Within PBEsol, ZnSiCS (P3m1) is found to have a length of lattice vector a of 3.290 Å, a c-axis lattice parameter of 5.901 Å, a crystal density of 4.128 g/cm3, an average nearest-neighbour interatomic distance of 2.032 Å and an average nearest-neighbor distance around Si (CN = 3) of 1.953 Å.

ordered In₀.₅Al₀.₅P₀.₅As₀.₅ (P1) was studied in r2SCAN, where its length of lattice vector a equals 4.087 Å, its unit-cell parameter b equals 7.076 Å and its c-axis lattice parameter equals 7.084 Å.

Within PBEsol, the Cu(Cr) defect in CrRh₃ (Pm-3m) (on 1 of 8 sublattice sites) is found to have a length of lattice vector a of 3.737 Å, an avg. dopant–NN distance (12 neighbors) of 2.668 Å and a per-atom volume change ΔV/V0 of -0.192 %.

Within r2SCAN, Pb substituting for Sn (next to 1 Ge and 3 Si) in Si8Ge3Sn5 (P1) (1 in 10) is found to have a length of lattice vector a of 4.132 Å, a unit-cell parameter b of 9.243 Å, a c-axis lattice parameter of 10.90 Å, an avg. dopant–NN distance (4 neighbors) of 2.666 Å and a per-atom volume change ΔV/V0 of 0.533 %.